DFT results

- Ru, -1.2% isotropic strain within the (11-20) plane: WC (remark: without LO-TO splitting) highest phonon wavenumber at q = 0 (without LO–TO splitting) 287 cm-1